formula & symmetry & case & functional & result \\
\hline
NbMo$_{3}$Se$_{8}$ & Pmm2 & under uniaxial strain of -1.5% in the [001] direction & r2SCAN+D3(BJ) & maximum first-shell bond length around niobium 2.570 angstrom; average strain perpendicular to the loading direction 0.336 % \\
HfZrTa$_{3}$NbC$_{6}$ & Cm & under uniaxial strain of +0.75% in the [001] direction & r²SCAN & maximum first-shell bond length around niobium 2.299 angstrom; average strain perpendicular to the loading direction -0.160 % \\
TaNbAsP & Imm2 & under biaxial strain of -0.8% in the (100) plane & GGA-PBEsol & maximum first-shell bond length around niobium 2.579 angstrom; strain perpendicular to the (100) plane 0.700 % \\
TaNbP2 & Pmm2 & - & GGA-PBEsol & maximum first-shell bond length around niobium 2.522 angstrom \\
NbVO$_{5}$ & Cm & under biaxial strain of +0.8% in the (001) plane & GGA-PBEsol & maximum first-shell bond length around niobium 2.163 angstrom; strain perpendicular to the (001) plane -0.712 % \\
TaNb5As2P4 & Imm2 & -0.5% biaxial strain in the (001) plane & GGA-PBEsol & maximum first-shell bond length around niobium 2.596 angstrom; strain perpendicular to the (001) plane 0.484 % \\
Pb$_{3}$HfNb$_{2}$O$_{9}$ & Cmmm & under biaxial strain of -0.5% in the (001) plane & r²SCAN & maximum first-shell bond length around niobium 2.046 angstrom; strain perpendicular to the (001) plane 0.331 % \\
MnNbS4 & Amm2 & +2.4% biaxial strain in the (100) plane & rev-vdW-DF2 & maximum first-shell bond length around niobium 2.483 angstrom; strain perpendicular to the (100) plane -1.230 % \\